CaH₂ (P4₂/mnm, No. 136) by SevenNet-l3i5 (machine-learned potential) -> energy relative to the P63/mmc structure 36.29 meV/atom
Ni₂In (Cmcm, No. 63) by rSCAN (remark: doubtful: it includes the strain energy of another functional's geometry) -> energy relative to the P63/mmc structure -19.29 meV/atom
Co₂Sn₃ (C2/m, No. 12) by BEEF-vdW (remark: doubtful: it includes the strain energy of another functional's geometry) -> energy relative to the P63/mmc structure 77.99 meV/atom
hexagonal ZnTe (P6₃mc, No. 186) by DFT (PBEsol) -> energy relative to the P63/mmc structure -213.5 meV/atom
SrCl₂ (P-3m1, No. 164) by DFT (LDA) -> energy relative to the P63/mmc structure -25.69 meV/atom
TiO₂ (P6₂22, No. 180), starting from the P6222 structure by GFN1-xTB (tight binding) -> energy relative to the P63/mmc structure -11.39 meV/atom
B1-MoN by RPA@r²SCAN -> energy relative to the P63/mmc structure 350.6 meV/atom
alpha-nitrogen (N) by OFR2 (remark: doubtful: it includes the strain energy of another functional's geometry) -> energy relative to the P63/mmc structure -8.16 meV/atom
wurtzite HgTe (P6₃mc, No. 186) by AM05 -> energy relative to the P63/mmc structure -147.1 meV/atom
CaHgGe (Pnma, No. 62) by vdW-DF-C09 (remark: doubtful: it includes the strain energy of another functional's geometry) -> energy relative to the P63/mmc structure -29.30 meV/atom
IrSn (Pm-3m, No. 221) by LDA (VWN) (remark: doubtful: it includes the strain energy of another functional's geometry) -> energy relative to the P63/mmc structure 320.0 meV/atom
V₂AlC (R3m, No. 160) by hybrid DFT (HSE06) (remark: doubtful: it includes the strain energy of another functional's geometry) -> energy relative to the P63/mmc structure 9.74 meV/atom